crystal; case; method; remark; Mn solute magnetic moment [μ_B]
Mn-doped Σ7 (321)[-111] symmetric tilt grain boundary of fcc Cu; Cu-site substitution, solute areal density 4.18 nm⁻²; DFT-LDA; the solute changed the boundary's structure; 3.69